| Compound | Space group | Case | Theory | Remark | Result |
|---|---|---|---|---|---|
| GaAl5N5P | Cm | neutral N vacancy (site 4 of 5), 36-atom cell | SOGGA | - | total magnetization of the cell 0.971 μB; max. atomic spin moment m_s 0.048 μB |
| Mg2Zn6S7Se | Pm | S-site As (site 1 of 7), 1/14 substitution | DFT-PBEsol | doubtful | total magnetization of the cell 0.333 μB; max. atomic spin moment m_s 0.106 μB |
| RbTlS | C2/m | neutral Tl antisite on the S site, 36-atom simulation cell | r2SCAN+D3(BJ) | - | total magnetization of the cell 1 μB; max. atomic spin moment m_s 0.176 μB |
| YScTi2O7 | C2 | O-site N (site 3 of 4), 4.76% N doping | BEEF-vdW | - | total magnetization of the cell 1 μB; max. atomic spin moment m_s 0.542 μB |
| stannite Cu2ZnSiTe4 | I-42m | Ti substituting for Zn, 1 in 5 | hybrid DFT (HSE06) | - | total magnetization of the cell 2 μB; max. atomic spin moment m_s 1.561 μB |
| Ni3Sb4O6F6 | I-43m | O-site S, 1/12 substitution | DFT (r2SCAN) | not the ground state | total magnetization of the cell 12 μB; max. atomic spin moment m_s 1.760 μB |
| RaI4 | P-1 | I-site Te (site 2 of 4), 1/24 substitution | hybrid DFT (HSE06) | - | total magnetization of the cell 1 μB; max. atomic spin moment m_s 0.567 μB |
| HfV2WO10 | P4 | Ti substituting for V, 1 in 4 | PBEsol+SOC | - | total magnetization of the cell 1 μB; max. atomic spin moment m_s 0.241 μB; maximum on-site orbital magnetic moment (absolute value) 0.011 μB |
| Cd2GeAs4 | Pnma | Cd-site vanadium, 1/8 substitution | DFT-PBEsol | doubtful: the moment doesn't fit the electron count, so bands are partly filled on this k-mesh | total magnetization of the cell 2.89 μB; max. atomic spin moment m_s 2.098 μB |
| CrVMoO7 | P-1 | Cr-site Sn, 1/4 substitution | DFT (r2SCAN) | - | total magnetization of the cell 10 μB; max. atomic spin moment m_s 2.513 μB |
| Cs2MnF2Cl4 | I4/mmm | neutral Mn-site vacancy, 36-atom simulation cell | DD-r2SCANH | - | total magnetization of the cell 13 μB; max. atomic spin moment m_s 3.034 μB |
| Sr4OCl6 | P6_3mc | neutral Cl-site vacancy (4-fold site), 44-atom simulation cell | DFT (LDA) | doubtful: a missing or small moment may come from starting with too little spin, or none | total magnetization of the cell 0.000 μB; max. atomic spin moment m_s 0.000 μB |
| Hf2TiV2S10 | P-3m1 | vanadium-site Bi, 1/6 substitution | vdW-DF2 | - | total magnetization of the cell 4.029 μB |
| Ga3AlN3P | Pm | neutral Ga-site vacancy (site 3 of 3), 32-atom simulation cell | r2SCAN+rVV10 | - | total magnetization of the cell 1 μB; max. atomic spin moment m_s 0.318 μB |
| CaTi2O4-type MgAl2O4 | - | Al-site Na, 12.5% Na doping | r2SCAN+D3(BJ)-ATM | - | total magnetization of the cell 2 μB; max. atomic spin moment m_s 0.557 μB |
| two-layer pseudowollastonite (CaSiO3) | C2/c | Ca-site Hf (site 2 of 2), 1/6 substitution | r2SCAN+D3(BJ) | - | total magnetization of the cell 2 μB; max. atomic spin moment m_s 0.629 μB |